Relaxed structures from a DFT study of a free-standing (10-10) film of 6 cation layers cut from wurtzite (P63mc) GaN; 2×1 cell, bare, doped with 1 Y for Ga per 33 Å² cell

They can include metastable forms, forms that only their symmetry keeps from distorting, and reference structures, such as a clean host or a free molecule. Many lattices were held, and may come from another functional. Learned potentials proposed many of the starting structures, and made any amorphous part.

A film (23 Ga, 24 N and 1 Y atoms), relaxed in r2SCAN+rVV10:
48
Lattice="6.3693 0 0 0 5.1883 0 0 0 29.1" pbc="T T F"
N 0.009 1.952 6.999
N 3.193 1.952 7
Ga 0.01 0.156 7.251
Ga 3.194 0.156 7.251
Ga 1.601 2.569 7.804
Ga 4.786 2.569 7.804
N 1.602 4.52 7.887
N 4.787 4.52 7.887
N 1.601 1.959 9.735
N 4.786 1.959 9.735
Ga 1.601 0.017 9.783
Ga 4.786 0.017 9.783
Ga 0.009 2.582 10.638
Ga 3.193 2.582 10.638
N 0.009 4.543 10.66
N 3.193 4.543 10.659
Ga 0.009 0.007 12.506
Ga 3.193 0.007 12.504
N 0.008 1.958 12.493
N 3.193 1.958 12.492
Ga 1.601 2.598 13.405
Ga 4.784 2.598 13.405
N 1.602 4.552 13.416
N 4.785 4.552 13.416
N 1.602 1.959 15.245
N 4.784 1.959 15.245
Ga 1.603 0.005 15.258
Ga 4.783 0.005 15.258
Ga 0.008 2.601 16.15
Ga 3.193 2.602 16.16
N 0.008 4.552 16.17
N 3.193 4.556 16.18
Ga 3.194 0.003 18.034
N 0.01 1.948 17.987
N 3.195 1.961 17.997
Ga 0.01 5.182 18.019
Ga 1.585 2.607 18.885
Ga 4.805 2.606 18.885
N 1.595 4.553 18.941
N 4.794 4.553 18.941
N 1.616 1.936 20.735
N 4.776 1.936 20.735
Ga 1.587 5.157 20.844
Ga 4.805 5.157 20.844
Ga 3.196 2.757 21.3
N 3.196 4.541 21.692
N 0.011 4.678 21.823
Y 0.011 2.502 22.101

A film (23 Ga, 24 N and 1 Y atoms), relaxed in r2SCAN+rVV10:
48
Lattice="6.3693 0 0 0 5.1883 0 0 0 28.8" pbc="T T F"
N 3.183 1.955 7.019
N 6.366 1.955 7.019
Ga 3.182 0.159 7.274
Ga 6.366 0.159 7.275
Ga 1.59 2.572 7.822
Ga 4.774 2.572 7.826
N 1.59 4.523 7.91
N 4.774 4.523 7.913
Ga 1.59 0.021 9.806
Ga 4.774 0.021 9.809
N 1.59 1.963 9.751
N 4.774 1.963 9.758
Ga 0 2.587 10.657
Ga 3.179 2.587 10.657
N 3.181 4.548 10.686
N 6.368 4.548 10.686
Ga -0.001 0.012 12.532
Ga 3.181 0.012 12.532
N 0.004 1.963 12.509
N 3.175 1.963 12.51
Ga 1.59 2.601 13.436
Ga 4.775 2.602 13.405
N 4.775 4.556 13.442
N 1.59 4.557 13.451
N 4.774 1.961 15.228
Ga 1.59 0.009 15.296
Ga 4.774 0.012 15.287
N 1.589 1.964 15.283
Ga 3.204 2.604 16.168
Ga 6.343 2.604 16.168
N 3.182 4.555 16.217
N 6.367 4.555 16.217
N 3.285 1.943 17.975
N 6.263 1.943 17.975
Ga 3.204 0.007 18.069
Ga 6.344 0.007 18.069
Ga 4.774 2.601 18.957
N 4.774 4.532 19.012
N 1.589 4.83 19.092
Y 1.589 2.525 19.19
N 4.774 1.837 20.902
Ga 4.774 5.066 20.929
Ga 1.589 5.082 21.143
N 1.589 1.782 21.428
Ga 3.233 2.605 21.761
Ga 6.314 2.605 21.761
N 3.223 4.412 21.781
N 6.325 4.412 21.781

A film (23 Ga, 24 N and 1 Y atoms), relaxed in r2SCAN+rVV10:
48
Lattice="6.3693 0 0 0 5.1883 0 0 0 29" pbc="T T F"
N 0.011 1.938 6.997
N 3.196 1.94 6.987
Ga 0.012 0.141 7.241
Ga 3.197 0.142 7.23
Ga 1.605 2.556 7.797
Ga 4.786 2.556 7.797
N 1.607 4.506 7.869
N 4.786 4.506 7.869
N 1.608 1.942 9.73
N 4.784 1.942 9.729
Ga 1.61 0 9.764
Ga 4.783 0 9.764
Ga 0.011 2.563 10.627
Ga 3.196 2.562 10.644
N 0.012 4.522 10.619
N 3.196 4.524 10.653
N 0.011 1.932 12.482
N 3.196 1.932 12.506
Ga 0.011 5.171 12.454
Ga 3.195 5.165 12.504
Ga 1.594 2.569 13.411
Ga 4.797 2.57 13.411
N 1.578 4.523 13.376
N 4.813 4.523 13.376
Ga 1.57 5.162 15.212
Ga 4.821 5.162 15.212
N 1.583 1.927 15.266
N 4.808 1.927 15.266
N 3.196 4.505 15.964
Ga 3.196 2.598 16.127
Ga 0.011 2.573 16.218
N 0.011 4.535 16.246
N 0.011 1.93 18.075
N 3.196 2.236 18.075
Y 3.196 5.141 18.088
Ga 0.01 5.162 18.15
Ga 1.55 2.625 19.039
Ga 4.84 2.625 19.038
N 1.456 4.527 19.212
N 4.935 4.526 19.212
N 1.587 1.925 20.934
N 4.803 1.925 20.934
Ga 1.557 5.164 21.103
Ga 4.833 5.164 21.103
Ga 3.195 2.751 21.547
Ga 0.01 2.778 21.609
N 3.195 4.545 21.816
N 0.01 4.554 22.013

A film (23 Ga, 24 N and 1 Y atoms), relaxed in r2SCAN+rVV10:
48
Lattice="6.3693 0 0 0 5.1883 0 0 0 28.9" pbc="T T F"
N 3.193 1.913 6.994
N 0.008 1.89 7.073
Ga 3.192 0.109 7.172
Ga 0.008 0.089 7.294
Ga 1.615 2.52 7.833
Ga 4.771 2.519 7.832
N 1.634 4.468 7.852
N 4.75 4.468 7.852
Ga 1.648 5.153 9.743
Ga 4.738 5.152 9.743
N 1.631 1.904 9.779
N 4.755 1.903 9.779
N 0.008 4.466 10.419
Ga 0.008 2.551 10.616
Ga 3.193 2.531 10.739
N 3.193 4.503 10.764
Y 0.01 5.115 12.541
N 3.194 1.915 12.607
N 0.009 2.212 12.578
Ga 3.194 5.157 12.661
Ga 1.641 2.581 13.595
Ga 4.746 2.582 13.594
N 1.734 4.5 13.701
N 4.655 4.501 13.701
N 1.606 1.921 15.438
N 4.783 1.921 15.438
Ga 1.635 5.154 15.502
Ga 4.756 5.154 15.502
Ga 0.01 2.568 16.352
Ga 3.195 2.571 16.373
N 0.01 4.521 16.379
N 3.195 4.517 16.451
N 0.01 1.923 18.204
N 3.195 1.922 18.222
Ga 0.009 5.149 18.24
Ga 3.194 5.151 18.282
Ga 1.598 2.588 19.094
Ga 4.791 2.588 19.094
N 1.592 4.529 19.163
N 4.796 4.529 19.163
N 1.6 1.905 20.992
N 4.79 1.905 20.992
Ga 1.597 5.143 21.091
Ga 4.792 5.143 21.091
Ga 0.01 2.731 21.636
Ga 3.195 2.729 21.626
N 0.01 4.526 21.906
N 3.195 4.525 21.885

A film (23 Ga, 24 N and 1 Y atoms), relaxed in r2SCAN+rVV10:
48
Lattice="6.3693 0 0 0 5.1883 0 0 0 28.9" pbc="T T F"
N 0.002 1.938 7.005
N 3.199 1.938 7.005
Ga 0.001 0.139 7.237
Ga 3.2 0.139 7.237
Ga 1.6 2.556 7.796
Ga 4.785 2.554 7.823
N 1.6 4.504 7.842
N 4.785 4.505 7.892
Ga 1.6 0.003 9.729
N 1.601 1.942 9.729
N 4.785 1.94 9.762
Ga 4.785 5.183 9.792
N 0.037 4.521 10.623
N 3.164 4.521 10.623
Ga 0.019 2.562 10.652
Ga 3.182 2.562 10.653
N 0.032 1.928 12.521
N 3.168 1.928 12.521
Ga 0.046 5.166 12.461
Ga 3.153 5.166 12.461
N 4.784 4.499 13.189
Ga 4.785 2.592 13.38
Ga 1.6 2.569 13.484
N 1.6 4.536 13.504
N 1.599 1.94 15.342
N 4.784 2.238 15.326
Y 4.785 5.145 15.3
Ga 1.6 5.177 15.397
Ga 0.051 2.613 16.331
Ga 3.147 2.613 16.331
N 0.144 4.527 16.448
N 3.056 4.527 16.448
N 0.012 1.943 18.177
N 3.186 1.943 18.177
Ga 0.04 5.171 18.26
Ga 3.159 5.171 18.26
Ga 1.599 2.614 19.08
Ga 4.784 2.61 19.054
N 4.784 4.553 19.124
N 1.599 4.55 19.207
N 1.599 1.929 20.98
N 4.784 1.93 20.954
Ga 1.599 5.168 21.112
Ga 4.784 5.166 21.066
Ga 0.002 2.758 21.607
Ga 3.195 2.757 21.607
N 3.202 4.549 21.895
N 6.366 4.55 21.895
